Calculated properties

Task: estimate the r2SCAN result for YZr₃Ir₂ (Fd3̄m).
Answer: net spin moment 0.00 μ_B/atom